First-principles data

Calculations on TiWSiGe (Pmm2) with DFT (r2SCAN) yield a DOS within ~0.2 eV of EF of 0.393 states/eV per atom.

With DFT (PBEsol), we obtain for Li2CuO2 (C2/c) (ε_[100] = -0.5%, uniaxial) a DOS within ~0.2 eV of EF of 0.686 states/eV per atom, an E(ε) − E(0) of 0.087 meV per atom and a uniaxial stress (+ tensile, − compressive) of -0.583 GPa.

Calculations on FeCo4 (C2/m) (+1% uniaxial strain along [100]) with optB88-vdW yield a DOS within ~0.2 eV of EF of 1.030 states/eV per atom, a spin polarisation in the vicinity of the Fermi level of -63.37 % and a largest on-site spin moment of 2.537 μB.

Calculations on Cu4SeTe3 (P4mm) with LAK yield a DOS within ~0.2 eV of EF of 0.520 states/eV per atom.

With DFT (PBE), we obtain for RuMo (Pm-3m) a DOS within ~0.2 eV of EF of 1.837 states/eV per atom, an avg. Fermi velocity vF of 3.622 10⁵ m/s, a spin polarisation in the vicinity of the Fermi level of 20.76 % and a largest on-site spin moment of 0.431 μB.

Calculations on AgCu2Al (F-43m) with RPBE yield a DOS within ~0.2 eV of EF of 0.264 states/eV per atom and an avg. Fermi velocity vF of 12.41 10⁵ m/s.

With WC, we obtain for Cu3PdN (Pm-3m) ((110)-plane biaxial strain: +1.5%) a DOS within ~0.2 eV of EF of 0.101 states/eV per atom and an E(ε) − E(0) of 3.435 meV per atom.

Calculations on ZrHfSiGe (Pm) with RPBE yield a DOS within ~0.2 eV of EF of 0.221 states/eV per atom.

With LAK, we obtain for HfZrN2 (P4/mmm) (+2% uniaxial strain along [100], other dimensions held) a DOS within ~0.2 eV of EF of 0.318 states/eV per atom, an avg. Fermi velocity vF of 9.900 10⁵ m/s, an E(ε) − E(0) of 6.234 meV per atom and a uniaxial stress (+ tensile, − compressive) of 8.459 GPa.

With DFT-LDA, we obtain for Ag2CuSn (P3m1) (remark: doubtful) a DOS within ~0.2 eV of EF of 0.316 states/eV per atom.

Calculations on ZrHfInC (P-6m2) with DFT-LDA yield a DOS within ~0.2 eV of EF of 0.270 states/eV per atom.

With DFT-LDA, we obtain for PtAu2CoSi4 (Pm) (on the lattice of PtPd2CoSi4) a DOS within ~0.2 eV of EF of 0.353 states/eV per atom.